Crystal & Symmetry & Theory & Density of states within about 0.2 eV of the Fermi level [states/eV per atom] & Mean Fermi velocity [10⁵ m/s] \\
\hline
CdPtSn & F-43m, #216 & r2SCAN+SOC & 0.393 & 10.59 \\